According to r2SCAN+rVV10, Ge in place of Al at the 180° domain wall on (10-10) in wurtzite AlN (the zigzag inversion boundary IDB*, charge +1, one defect per 185 Å² of wall) has a shortest bond of Ge (at its best place at the wall) of 1.87 Å, a Bader charge of Ge (at its best place at the wall) of 2.08 e, a shortest bond of Ge (in its preferred domain) of 1.87 Å and a Bader charge of Ge (in its preferred domain) of 2.08 e.